Calculated properties

ordered Ga₀.₇₅Al₀.₂₅P (space group Cm, monoclinic) by DFT (r2SCAN) → lowest optical phonon at the zone centre (negative if imaginary) 79.07 cm⁻¹
O₂PdRb₂ (space group Immm, orthorhombic) by PET-OMAD-S (machine-learned potential) → lowest optical phonon at the zone centre (negative if imaginary) 66.17 cm⁻¹, mean lattice thermal conductivity at 300 K 4.561 W/(m K), mean lattice thermal conductivity at 300 K with a single isotope of each element 4.633 W/(m K)
FeInRh₂ (space group P4/mmm, tetragonal), pressure: 12 GPa by DFT (r2SCAN) → lowest optical phonon at the zone centre (negative if imaginary) 151.6 cm⁻¹
Ag2CdSiSSe3 (space group Cm) by DFT (PBEsol) → lowest optical phonon at the zone centre (negative if imaginary) 28.68 cm⁻¹
trilithium phosphide (space group Pm-3n, cubic) by DFT (PBEsol) → lowest optical phonon at the zone centre (negative if imaginary) 213.5 cm⁻¹, birefringence (extraordinary less ordinary index) 0.000
Al₂HgSe₂Te₂ (space group C2, monoclinic) by DFT (PBEsol) → lowest optical phonon at the zone centre (negative if imaginary) 38.99 cm⁻¹
C₄Si₃Ti (space group Amm2, orthorhombic), (001) biaxial strain, ε = +1% by DFT (PBEsol) → lowest optical phonon at the zone centre (negative if imaginary) 189.8 cm⁻¹, mean lattice thermal conductivity at 300 K 119.3 W/(m K), mean lattice thermal conductivity at 300 K with a single isotope of each element 131.8 W/(m K)
C₃MoSi₂ (space group P3m1, trigonal) by PET-OMat-S (machine-learned potential) → lowest optical phonon at the zone centre (negative if imaginary) 123.2 cm⁻¹
Bi₂OS₂ (space group P4/nmm, tetragonal), +3% biaxial (110) strain at constant perpendicular cell length by rVV10 → lowest optical phonon at the zone centre (negative if imaginary) -92.97 cm⁻¹
AlV (space group R-3m, rhombohedral) by DFT (PBEsol) → lowest optical phonon at the zone centre (negative if imaginary) 181.4 cm⁻¹
GeI₆Na₂Sr (space group R3, rhombohedral) by DFT (PBEsol) → lowest optical phonon at the zone centre (negative if imaginary) 32.60 cm⁻¹, mean electronic relative permittivity 4.565, long-wavelength refractive index (mean over directions) 2.137, birefringence (extraordinary less ordinary index) 0.027
LaLiSe₄Sr₂ (space group P2/m, monoclinic) by hybrid DFT (HSE06) → lowest optical phonon at the zone centre (negative if imaginary) -67.28 cm⁻¹
CaCu₄Sn (space group F-43m, cubic) by DFT (r2SCAN) → lowest optical phonon at the zone centre (negative if imaginary) 102.5 cm⁻¹
NOSb (space group Cc, monoclinic), +1% biaxial (001) strain at constant perpendicular cell length by hybrid DFT (HSE06) → lowest optical phonon at the zone centre (negative if imaginary) 121.0 cm⁻¹
Au₂CaMg (space group P4/mmm, tetragonal) by DFT-LDA → lowest optical phonon at the zone centre (negative if imaginary) 65.50 cm⁻¹
Heusler Fe₂GaV, -2.25% biaxial (001) strain at constant perpendicular cell length by PET-MAD-S 1.6 (machine-learned potential) → lowest optical phonon at the zone centre (negative if imaginary) 252.1 cm⁻¹
ZrRuSe (space group F-43m), on the lattice of ZrRuTe by PET-OMat-S (machine-learned potential) → lowest optical phonon at the zone centre (negative if imaginary) 122.9 cm⁻¹
Mg2ZrO4 (space group C2/m) by DFT (PBEsol) → lowest optical phonon at the zone centre (negative if imaginary) 151.7 cm⁻¹, mean electronic relative permittivity 3.514, long-wavelength refractive index (mean over directions) 1.875
Hf₂PtS₄Se₂ (space group C2/m, monoclinic) by PET-MAD-S 1.6+D3(BJ) (machine-learned potential) → lowest optical phonon at the zone centre (negative if imaginary) 42.15 cm⁻¹
fluorite-type AuIn₂ by hybrid DFT (HSE06) → lowest optical phonon at the zone centre (negative if imaginary) 113.2 cm⁻¹
Nb₂Ni (space group I4/mcm, tetragonal), (100) biaxial strain, ε = +2.4% by DFT (PBEsol) → lowest optical phonon at the zone centre (negative if imaginary) 108.6 cm⁻¹
magnesium boronitride (space group P6₃/mmc, hexagonal), +1.5% biaxial (0001) strain at constant perpendicular cell length by PET-MAD-S 1.6 (machine-learned potential) → lowest optical phonon at the zone centre (negative if imaginary) 58.69 cm⁻¹
CdN₂Si (space group I-42d, tetragonal) by DFT (PBEsol) → lowest optical phonon at the zone centre (negative if imaginary) 124.9 cm⁻¹, mean electronic relative permittivity 5.806, long-wavelength refractive index (mean over directions) 2.410, birefringence (extraordinary less ordinary index) -0.070
hcp manganese metal by DFT (r2SCAN) → lowest optical phonon at the zone centre (negative if imaginary) -105.6 cm⁻¹